Computed values

Q: What does scalar-relativistic r2SCAN give for the Nb + Pd system (two neutral atoms in free space) (lowest electronic state found, head-on collision, by centre-of-mass energy) (remark: not checked against measurements)?
A: The internuclear separation at closest approach for E = 1000 eV is 0.684 Å and the internuclear separation at closest approach for E = 3000 eV is 0.4843 Å.